Formula; Space group; Functional; Plasma frequency [eV]; Rms Fermi velocity [×10⁵ m/s]; Resistivity times mean free path [×10⁻¹⁶ Ω m²]; Lowest plasma frequency [eV]; Highest plasma frequency [eV]; Resistivity times mean free path along best axis [×10⁻¹⁶ Ω m²]
Y6PtAg5; Cmmm, orthorhombic; r2SCAN meta-GGA; 4.28; 5.32; 15.0; 4.14; 4.44; 14.4
YRh2Al2; P4/nmm; r2SCAN meta-GGA; 4.23; 4.97; 14.5; 3.59; 4.51; 12.3